## amorphous InGaO_x (In/Ga = 1/2), O atom (bonded to 2 In and 1 Ga; 3.69 Å from the defect) at an O vacancy holding one H (charge -1; as H on metal; the missing O was bonded to 1 In and 3 Ga; nearest metals Ga at 1.4 Å, Ga at 2.0 Å, Ga at 2.3 Å, In at 3.1 Å and Ga at 3.3 Å)
r2SCAN meta-GGA results
remark: such values missed their lab check; a learned potential made the glass; metals trap two of the electrons, and in HSE06 such forms are almost never as stable as charge +1
¹⁷O NMR quadrupolar coupling parameter C_Q: 5.25 MHz
η<sub>Q</sub>: 0.17

## Si–N bond cleavage in SiF<sub>3</sub>-NHBH<sub>2</sub> (a cluster model of SiBN) by F⁻ in aqueous solution, 1 M etchant, 3 more waters treated explicitly, associative channel
ωB97M-V/SMD//B3LYP-D4 results
remark: this method missed its lab check; no saddle was found, so a constrained structure stands in for it
electronic energy of the first transition state (Si-F bond formation) relative to the separated reactants: -32.9 kJ/mol

## bare Mo(110) surface, band of the rock of CH3 bonded to C (mixed with the wag of CH2 bonded to C and Zn; the 2nd highest in wavenumber of 5 such; one mode per cell) at the reacting site after the step ZnEt2 → ZnEt* + Et*, A<sub>cell</sub> = 1.1 nm²
DFT (PBEsol) results
remark: such values missed their lab check in r2SCAN+rVV10; the product may have lower forms
vibrational frequency in the harmonic approximation: 1096 1/cm

## bare Al(111), reaction ZnEt* → Zn* + Et* (further dissociation; following ZnEt2 → ZnEt* + Et*; the grafted Zn is bonded to three Al of the surface), 1.10 nm² cell
rev-vdW-DF2//r2SCAN+rVV10 results
remark: not checked against measurements
forward activation energy: 0.61 eV
reverse barrier: 0.45 eV